Calculated properties

According to B3LYP-D4/C-PCM with no outer waters, [Ce(C4H5O6)(H2O)6]3+ in water (dodecahedral, singlet, ligand bound by 1 alcohol O and 1 carboxyl O, protonated at alcohol O and carboxyl O ×2; ligand, in any protonation state: L-tartrate) has a bond length from Ce to the ligand's alcohol O of 2.066 Å, a bond length from Ce to the ligand's carboxyl O of 2.494 Å, a shortest bond length from Ce to water of 2.429 Å and a longest bond length from Ce to water of 2.513 Å.